Calculated properties

## Cs2Zn2STe2 (space group No. 12), (110) face, slab thickness = 12.4 Å
DFT-HSE06 results
electron affinity (EA): 1.25 eV